Calculated properties

a T-phase (P4mm) PbZr0.5Ti0.5O3 (001) layer between two grounded Rh (001) contacts (16 cation planes thick, ending in (Zr,Ti)O2 below and PbO above, ordered alloy, fcc Rh strained to fit the film, single domain, polarized away from the top interface, planes counted from the interface that the polarization points away from) was studied in r2SCAN+rVV10 (remark: not checked against measurements; the electrode is strained by up to 6.0%; an interface reacted), where its mean Bader charge per cation in cation plane 7 equals 1.40 e, its mean Bader charge per cation in cation plane 8 equals 2.46 e, its mean Bader charge per cation in cation plane 9 equals 1.40 e, its mean Bader charge per cation in cation plane 10 equals 2.46 e, its mean Bader charge per cation in cation plane 11 equals 1.40 e and its mean Bader charge per cation in cation plane 12 equals 2.46 e.
the protolytic elimination of CH4 from SiI2(CH3)2 + HI to form SiI3CH3 in the gas phase was studied in transition-state theory with Eckart tunneling on ωB97M-V//ωB97X-D3(BJ) (remark: this method missed its lab check on rates), where its log10(k_∞/k_coll) at 100 °C equals -30.9, its log10(k_∞/k_coll) at 200 °C equals -25.3, its log10(k_∞/k_coll) at 300 °C equals -21.6 and its log10(k_∞/k_coll) at 400 °C equals -19.0.
Within rev-vdW-DF2, atomic Cl adsorbed on Si-terminated C54-TiSi2(111) precovered with 15.4 F per nm² (1.36 nm² cell) (remark: the surface itself rearranges; the layer rearranges into a lower form than its reference; the layer has a lower arrangement that the search missed; may include a further rebuilding of the surface) is found to have a q_ads (Bader) of -0.69 e, an adsorption-induced work function change of 0.05 eV and a highest unscaled harmonic adsorbate frequency ω_max of 330 1/cm.
Within B3LYP-D4/C-PCM, the first transition state in the aqueous oxidation of the Si-Si bond of Si(OH)F-Si on an edge of a ten-atom cage cut from silicon and capped with H, as on a (100) face (a cluster model of silicon) by H2O2 with HF (3 further explicit waters, etchant at 1 mol/L, its parts already together, multistep oxidation; at this point: Si-O forms and H transfer) is found to have a Si–Si(leaving group) distance of 2.346 Å, a magnitude of the imaginary vibrational frequency of 110 1/cm, a bond-forming Si–O distance of 2.324 Å and an angle between the forming bond and the leaving-group bond of 88 degrees.
IrCl(CO)3 on Si-terminated IrSi(011) (cell axes b < a < c) pre-covered with 7.6 Cl/nm² (1.57 nm² cell) was studied in rev-vdW-DF2 (remark: a bond is so stretched that an adsorbate may be little more than its pieces; the layer rearranges into a higher form than its reference, and a lower one may exist; an adsorbed state may be short-lived; it may split as it lands), where its nearest-neighbour Ir_ads–Si_surf distance equals 2.36 Å, its shortest Ir_ads–Ir_surf distance equals 2.87 Å, its nearest-neighbour C_ads–Ir_surf distance equals 2.06 Å, its nearest-neighbour Cl_ads–Si_surf distance equals 2.15 Å, its longest Ir-C bond length in the adsorbate equals 2.04 Å and its longest C-O bond length in the adsorbate equals 1.19 Å.
gaseous SeCl(NH2) (name: amidochloroselenium) was studied in binary-encounter-Bethe (BEB) theory on G0W0 levels//ωB97X-D3(BJ) (remark: not checked against measurements), where its electron energy at the peak of the ionisation cross section equals 66 eV.
Within r²SCAN, an O atom (bonded to 1 In and 3 Zn; to 2 In and 2 Zn without the defect; 2.94 Å from the defect) at interstitial H (charge +1; as a hydroxyl; nearest metals Zn at 2.4 Å, Zn at 2.4 Å, Zn at 2.5 Å, In at 2.7 Å and Zn at 2.8 Å) in amorphous In-Ga-Zn-O (In:Ga:Zn = 1:1:2) (remark: not checked against measurements; a learned potential made the glass; includes a lasting rearrangement of the glass; without the cell's charged background, about 0.2 eV higher per unit of positive charge; with the core hole its sign may differ) is found to have an initial-state O 1s core-level shift (CLS) from the mean O binding energy in the defect-free film of -0.34 eV and a change in the atom's initial-state O 1s binding energy on introducing the defect of -0.15 eV.
Within rev-vdW-DF2, AlH(CH3)2* → Al(CH3)2* + H* on Al3Ti(110), Al-terminated, 3.6 N(CH3)2 nm⁻² precoverage (1.4 nm² cell) (remark: this method missed its lab check on clean surfaces' barriers; the layer rearranges into a higher form than its reference, and a lower one may exist; any barrier to entering the layer is left out; only an estimate, as no saddle converged) is found to have an E_a,app (from the gas-phase reactant) of -1.14 eV.
Within DD-r2SCAN, gallium-site silver (Ag_Ga) in CuAu-type In0.5Ga0.5As (an ordered alloy, in its lowest form at each charge) (remark: not checked against measurements) is found to have a charge-state -2 relaxation volume, Fermi level pinned to the valence band edge of 7.6 Å3, a trace of the relaxation volume tensor for q = -2, E_F at the CBM of -24.3 Å3, a slope of defect formation energy vs. (001) biaxial tensile strain, charge state -2, Fermi level at VBM of 17 meV/% and a strain derivative of the defect formation energy, dE_f/dε, for uniaxial tensile stress along [100] (tetragonal cell axes), q = -2, E_F at the VBM of 9 meV/%.
Within HISS, interstitial-type O defect near the boundary of non-crystalline La2O3 on non-crystalline SiO2 (4.4 Å into the amorphous La2O3 from interface 1, bonded to 2 La + 1 Si at charge +2, bonded to 2 La + 1 Si at charge -2, Fermi level at the VBM of amorphous La2O3, against O2 molecules) (remark: one site in one model; includes a wider rearrangement of the stack; the defect moves or rebonds away from this site; its depth differs with its charge; not checked against measurements) is found to have an E^f (q = -2) of 4.20 eV.
loss of one N(CH3)2 ligand from adsorbed Al(N(CH3)2)3 to give adsorbed Al(N(CH3)2)2 and adsorbed N(CH3)2 on Al/Ni-terminated NiAl(110) carrying 8.5 CO per nm² (1.64 nm² cell) was studied in r2SCAN+rVV10//rev-vdW-DF2 (remark: the same calculation in rev-vdW-DF2 missed its lab check on clean surfaces' barriers; the surface itself rearranges), where its activation barrier relative to the adsorbed reactant equals 1.04 eV.
Within r2SCAN on HSE06 geometries, the titanium-gallium pair (Ti_Mg–Ga_Mg) in MgO [Fm-3m] (charge 0, spin 1/2, about C2v symmetry, nucleus: Ti with 6 O at 2.05 to 2.34 Å, part of the defect and with the most spin) (remark: this charge is never the stable one) is found to have a spin-up minus spin-down electron count in the atom's Voronoi cell of 0.973 electrons.
Within HSE06, the hydrogen-cadmium pair (H_i–Cd_Ga) in zincblende GaP (in its lowest form at each charge) (remark: the pair may not be bound; not checked against measurements) is found to have a charge-state -2 relaxation volume, Fermi level pinned to the valence band edge of 12.5 Å3, a trace of the relaxation volume tensor for q = -2, E_F at the CBM of 18.8 Å3, a minimum dE_f/dε over defect orientations for biaxial tensile strain in the (001) plane, q = -2, E_F at the VBM of -80 meV/%, a largest (most positive) strain derivative of the formation energy among defect orientations, (001) biaxial tension, charge state -2, Fermi level at the valence band maximum of -77 meV/%, a lowest slope of formation energy vs. tensile strain among defect orientations, uniaxial stress along [110], charge -2, Fermi level at the valence band maximum of -46 meV/% and a max ∂E_form/∂ε for [110] uniaxial stress, tension positive, maximum taken over orientations, charge state q = -2, ε_F = VBM of -31 meV/%.
Mg on Al's site next to interstitial Cu in alpha-Al2O3 [R-3c] (charge +1, spin 1/2, about C1 symmetry, nucleus: Al with 6 O at 1.82 to 1.98 Å and 1 Cu at 2.26 Å, 2.26 Å from the atom with the most spin) was studied in HSE06 (remark: the isotropic part lacks core polarization), where its ²⁷Al isotropic hyperfine coupling constant equals -5.38 MHz and its ²⁷Al dipolar hyperfine coupling b (A_∥ = a_iso + 2b) equals 0.92 MHz.
Within rev-vdW-DF2, (CH3)3CNH2 on ruthenium(0001) with a Me-amd precoverage of 3.1 per nm² (1.59 nm² cell, Me-amd: N,N'-dimethylacetamidinate) (remark: this method missed its lab check on clean surfaces; the clean surface's cell may differ in width; it binds differently on the clean surface) is found to have an adsorption energy relative to that on the clean surface (positive = destabilized) of 1.07 eV.
Within RPBE//rev-vdW-DF2, the reaction Cu(P(CH3)3)(acac)* → Cu(acac)* + P(CH3)3* on Al-terminated θ-CuAl2(001) precovered with 16.4 H per nm² (1.83 nm² cell, acac: acetylacetonate) (remark: the saddle has no imaginary mode on a rigid slab; the surface itself rearranges; the layer rearranges into a higher form than its reference, and a lower one may exist; may include a further rebuilding of the surface; the clean surface's value is doubtful) is found to have a transition-state energy relative to that on the clean surface, both referenced to the gas phase of 2.78 eV.